Task: estimate the DFT (LDA) result for an In atom occupying an Al lattice site (In_Al) (7-fold site) in Mg2La3Al7 [R-3m] (1 in 28).
Answer: mean density of states in a window of roughly ±0.4 eV centred on EF 0.404 states/eV per atom

Task: estimate the DFT (r2SCAN) result for a neutral Au vacancy defect (Vac_Au) (next to 8 Au and 2 Cu) in SrAu11Cu [P-1] (26-atom cell).
Answer: mean density of states in a window of roughly ±0.4 eV centred on EF 0.258 states/eV per atom